Crystal  Symmetry  Case  Method  Remark  Result
SrMg2Bi2  I4/mmm  +2% biaxial strain in the (001) plane  hybrid DFT (HSE06)  -  minimum optical phonon frequency ω_min at the Γ point (imaginary modes negative) 40.41 cm⁻¹
Nb2FePtSn2  I-42d  -  PET-OMat-S (machine-learned potential)  -  minimum optical phonon frequency ω_min at the Γ point (imaginary modes negative) 88.75 cm⁻¹
ILa3O4  P4/mmm, No. 123  -  SG4  -  minimum optical phonon frequency ω_min at the Γ point (imaginary modes negative) 43.07 cm⁻¹; mean high-frequency relative permittivity 4.867; zero-frequency electronic refractive index (directional average) 2.206; n_e − n_o -0.164
Hf6In3Nb2V  Cmmm, No. 65  -  PET-OMat-S (machine-learned potential)  -  minimum optical phonon frequency ω_min at the Γ point (imaginary modes negative) 45.58 cm⁻¹
AlInO2  I4mm, No. 107  ε_[110] = +2%, uniaxial  DFT (PBEsol)  -  minimum optical phonon frequency ω_min at the Γ point (imaginary modes negative) 194.7 cm⁻¹; mean high-frequency relative permittivity 4.858; zero-frequency electronic refractive index (directional average) 2.204
CaMgO2  R-3m, No. 166  lattice parameters set to MgCdO2 values  LDA+U  -  minimum optical phonon frequency ω_min at the Γ point (imaginary modes negative) 227.1 cm⁻¹; mean high-frequency relative permittivity 3.633; zero-frequency electronic refractive index (directional average) 1.906; n_e − n_o 0.005
SiTi  P4/mmm, No. 123  -  DFT (PBEsol)  -  minimum optical phonon frequency ω_min at the Γ point (imaginary modes negative) 230.3 cm⁻¹
N3Ta4  I4/mmm, No. 139  ε_[001] = +2.4%, uniaxial  PET-OMat-S (machine-learned potential)  -  minimum optical phonon frequency ω_min at the Γ point (imaginary modes negative) 76.66 cm⁻¹
Ba3SrGa4Si4  P-6m2  -2.25% uniaxial strain along [0001]  DFT (r2SCAN)  -  minimum optical phonon frequency ω_min at the Γ point (imaginary modes negative) -29.93 cm⁻¹
GeIn2Te4  C2/m, No. 12  -  MACE-MPA-0 (machine-learned potential)  -  minimum optical phonon frequency ω_min at the Γ point (imaginary modes negative) 22.46 cm⁻¹
half-Heusler CuMgSb  F-43m, No. 216  -  DFT (r2SCAN)  -  minimum optical phonon frequency ω_min at the Γ point (imaginary modes negative) 165.7 cm⁻¹
ZnCrO3  R-3  -  hybrid DFT (HSE06)  doubtful: the run may have ended in a false, metastable or unconverged electronic or spin state  minimum optical phonon frequency ω_min at the Γ point (imaginary modes negative) -1290 cm⁻¹
C2Sc3  P-3m1, No. 164  at p = 15 GPa  hybrid DFT (HSE06)  -  minimum optical phonon frequency ω_min at the Γ point (imaginary modes negative) 202.4 cm⁻¹
HfNiC  P-62m  -  DFT (PBEsol)  -  minimum optical phonon frequency ω_min at the Γ point (imaginary modes negative) 134.2 cm⁻¹
Zr2PdNiZn2In2  P-4m2  -  DFT (r2SCAN)  -  minimum optical phonon frequency ω_min at the Γ point (imaginary modes negative) 47.69 cm⁻¹
TiMo2N  P4/nmm  -  hybrid DFT (HSE06)  -  minimum optical phonon frequency ω_min at the Γ point (imaginary modes negative) 109.8 cm⁻¹
GaNbO4  I41md, No. 109  -  DFT (PBEsol)  -  minimum optical phonon frequency ω_min at the Γ point (imaginary modes negative) 36.90 cm⁻¹; mean high-frequency relative permittivity 5.756; direction-averaged lattice contribution to the thermal conductivity at 300 K 3.516 W/(m·K); lattice contribution to the thermal conductivity normal to the c axis at 300 K 3.691 W/(m·K); lattice thermal conductivity κ_L along c at 300 K 3.166 W/(m·K); average κ_L at 300 K (isotopically pure) 3.518 W/(m·K)
S2Ta  R-3m, No. 166  ε_[1-100] = -2.4%, uniaxial  r2SCAN+D3(BJ)  -  minimum optical phonon frequency ω_min at the Γ point (imaginary modes negative) 225.6 cm⁻¹
Al2PdRu  Fm-3m, No. 225  lattice parameters set to Hf2RuPd values  optB88-vdW  -  minimum optical phonon frequency ω_min at the Γ point (imaginary modes negative) 71.93 cm⁻¹
IrKS2  P-3m1, No. 164  -  PET-MAD-S 1.6 (machine-learned potential)  -  minimum optical phonon frequency ω_min at the Γ point (imaginary modes negative) 92.67 cm⁻¹
InAlPAs  Pmm2  -  DFT (PBEsol)  -  minimum optical phonon frequency ω_min at the Γ point (imaginary modes negative) 45.52 cm⁻¹
CaGa2NiRh  I-4m2, No. 119  -  HSEsol  -  minimum optical phonon frequency ω_min at the Γ point (imaginary modes negative) 120.3 cm⁻¹
Se6TiZr2  C2/m, No. 12  -  r2SCAN+rVV10  -  minimum optical phonon frequency ω_min at the Γ point (imaginary modes negative) 29.68 cm⁻¹
AsGa6P2Sb3  P3m1, No. 156  ε_[0001] = +3.6%, uniaxial  DFT (PBEsol)  -  minimum optical phonon frequency ω_min at the Γ point (imaginary modes negative) 32.64 cm⁻¹